According to r²SCAN, MgB2C2 in Pnnm (at 20 GPa) has a frequency of the lowest Γ-point optical mode (negative values denote imaginary frequencies) of 187.5 cm-1, an orientation-averaged phonon thermal conductivity at 300 K of 74.65 W m⁻¹ K⁻¹ and a directionally averaged lattice thermal conductivity at 300 K without isotope scattering of 86.17 W m⁻¹ K⁻¹.

At the CAM-B3LYP level, SrGeAs2O8 in C2/m shows a frequency of the lowest Γ-point optical mode (negative values denote imaginary frequencies) of 22.56 cm-1.

At the HSE06 level, Sc<sub>3</sub>As<sub>2</sub>S in Immm (pressurized to 10 GPa) shows a frequency of the lowest Γ-point optical mode (negative values denote imaginary frequencies) of 117.2 cm-1.

According to MACE-MPA-0 (machine-learned potential), Sr<sub>2</sub>RuAlO<sub>6</sub> in Fm-3m (ε<sub>biax</sub> = +0.5% in the (001) plane) (remark: not the ground state) has a frequency of the lowest Γ-point optical mode (negative values denote imaginary frequencies) of -40.00 cm-1.

At the PET-OMat-S (machine-learned potential) level, PdAuZn in Cm (ε<sub>biax</sub> = -0.75% in the (001) plane) shows a frequency of the lowest Γ-point optical mode (negative values denote imaginary frequencies) of 65.21 cm-1.

At the PET-OMAD-S (machine-learned potential) level, ScGaN<sub>2</sub> in P2/m (under biaxial strain of +2.4% in the (100) plane, other dimensions fixed) shows a frequency of the lowest Γ-point optical mode (negative values denote imaginary frequencies) of -51.87 cm-1.

According to optB88-vdW, Pb2SeTe in Pmm2 has a frequency of the lowest Γ-point optical mode (negative values denote imaginary frequencies) of -29.14 cm-1.

According to PET-OMat-S (machine-learned potential), hexagonal MnCoGe in P6<sub>3</sub>/mmc (ε<sub>biax</sub> = +2.4% in the (10-10) plane) has a frequency of the lowest Γ-point optical mode (negative values denote imaginary frequencies) of 72.66 cm-1.

At the MACE-MPA-0 (machine-learned potential) level, TaRuRhCu in Pmmm shows a frequency of the lowest Γ-point optical mode (negative values denote imaginary frequencies) of 110.2 cm-1.

At the HSE06 level, hafnium titanate (HfTiO<sub>4</sub>) in I4<sub>1</sub>md (uniaxial strain ∥ [001]: +2.4%) shows a frequency of the lowest Γ-point optical mode (negative values denote imaginary frequencies) of -66.40 cm-1.

At the vdW-DF3-opt2 level, V<sub>2</sub>Te in P4/nmm shows a frequency of the lowest Γ-point optical mode (negative values denote imaginary frequencies) of 30.12 cm-1.

According to SevenNet-0 (machine-learned potential), MnNiO<sub>2</sub> in Cmmm (pressurized to 12 GPa) has a frequency of the lowest Γ-point optical mode (negative values denote imaginary frequencies) of -114.6 cm-1.

At the r²SCAN level, cubic scandium mononitride (ε<sub>biax</sub> = +1.5% in the (110) plane) shows a frequency of the lowest Γ-point optical mode (negative values denote imaginary frequencies) of 253.6 cm-1.

At the PBEsol level, A15 Ti<sub>3</sub>Pd shows a frequency of the lowest Γ-point optical mode (negative values denote imaginary frequencies) of 136.8 cm-1.

According to PBEsol, GeSiO<sub>4</sub> in I4<sub>1</sub>md (uniaxial strain ∥ [110]: -1%) has a frequency of the lowest Γ-point optical mode (negative values denote imaginary frequencies) of 183.2 cm-1, an orientation-averaged phonon thermal conductivity at 300 K of 31.34 W m⁻¹ K⁻¹, a κ<sub>L</sub> perpendicular to c at 300 K of 27.75 W m⁻¹ K⁻¹, a c-axis lattice thermal conductivity at 300 K of 38.52 W m⁻¹ K⁻¹ and a directionally averaged lattice thermal conductivity at 300 K without isotope scattering of 32.53 W m⁻¹ K⁻¹.

According to PBEsol, Au<sub>3</sub>TaSe<sub>2</sub>Te<sub>2</sub> in Cmm2 has a frequency of the lowest Γ-point optical mode (negative values denote imaginary frequencies) of 34.48 cm-1.

According to PBEsol, zinc molybdate (ZnMoO<sub>4</sub>) in C2/c has a frequency of the lowest Γ-point optical mode (negative values denote imaginary frequencies) of -66.11 cm-1, an average electronic part of the relative permittivity of 5.496 and a zero-frequency electronic refractive index (directional average) of 2.344.

At the rev-vdW-DF2 level, Ge<sub>2</sub>Bi<sub>2</sub>Te<sub>5</sub> in R3m shows a frequency of the lowest Γ-point optical mode (negative values denote imaginary frequencies) of 24.09 cm-1.

According to r²SCAN, HgZn3SSe3 in P3m1 has a frequency of the lowest Γ-point optical mode (negative values denote imaginary frequencies) of 24.39 cm-1.

According to r²SCAN, Ag<sub>4</sub>HfTe<sub>3</sub>S in Cm has a frequency of the lowest Γ-point optical mode (negative values denote imaginary frequencies) of 28.65 cm-1.

At the LDA level, orthorhombic black phosphorus shows a frequency of the lowest Γ-point optical mode (negative values denote imaginary frequencies) of 107.0 cm-1.

According to PET-OMAD-S (machine-learned potential), CuAgBi in P63mc (remark: doubtful: it relaxed to a cell whose proportions differ from the given one's by over 8%) has a frequency of the lowest Γ-point optical mode (negative values denote imaginary frequencies) of 31.49 cm-1.

According to LDA, In<sub>2</sub>TeS<sub>4</sub> in C2/m (under biaxial strain of -2.25% in the (001) plane, other dimensions fixed) has a frequency of the lowest Γ-point optical mode (negative values denote imaginary frequencies) of 42.94 cm-1.

At the r²SCAN level, NaReCl6 in R-3 shows a frequency of the lowest Γ-point optical mode (negative values denote imaginary frequencies) of 58.57 cm-1.

At the PET-MAD-S 1.6 (machine-learned potential) level, stannite-type CCdTS shows a frequency of the lowest Γ-point optical mode (negative values denote imaginary frequencies) of 62.55 cm-1.

At the PET-OMat-S (machine-learned potential) level, W<sub>2</sub>Nb<sub>4</sub>C<sub>5</sub>Si in P3m1 shows a frequency of the lowest Γ-point optical mode (negative values denote imaginary frequencies) of 57.18 cm-1.

At the PBEsol level, Cd<sub>4</sub>SSe<sub>3</sub> in Pm shows a frequency of the lowest Γ-point optical mode (negative values denote imaginary frequencies) of 33.49 cm-1.

According to SOGGA11, Zr2As in I4/mmm (at 8 GPa) has a frequency of the lowest Γ-point optical mode (negative values denote imaginary frequencies) of 95.84 cm-1.

According to HSE06, CaScCu<sub>2</sub>Ga<sub>2</sub> in P-3m1 has a frequency of the lowest Γ-point optical mode (negative values denote imaginary frequencies) of 94.33 cm-1.

According to r²SCAN, rubidium tetrafluoroaluminate (RbAlF<sub>4</sub>) in P4/mmm has a frequency of the lowest Γ-point optical mode (negative values denote imaginary frequencies) of 82.30 cm-1.

At the r²SCAN+D3(BJ)-ATM level, Fr2AgGaF6 in Fm-3m shows a frequency of the lowest Γ-point optical mode (negative values denote imaginary frequencies) of 63.07 cm-1, an average electronic part of the relative permittivity of 2.655, a zero-frequency electronic refractive index (directional average) of 1.630 and a linear birefringence (e-ray index minus o-ray index) of 0.000.

At the r²SCAN level, příbramite (copper antimony diselenide) shows a frequency of the lowest Γ-point optical mode (negative values denote imaginary frequencies) of 25.21 cm-1.